DFT-PBEsol predicts that monolayer In₂Se₃ with the α-In₂Se₃-type structure (in a form with sixfold metals and the middle anion moved towards a lower metal, on the polar form's lattice) (remark: not checked against measurements) has a total energy referenced to the polar state of 1.89 meV per 5-atom cell.
DFT-PBEsol predicts that 1L-In₂S₃ (α-In₂Se₃ type) (at +4% biaxial strain, in a form with sixfold metals and the middle anion moved towards a lower metal, on the polar form's lattice) (remark: not checked against measurements) has a total energy referenced to the polar state of 76.95 meV per 5-atom cell.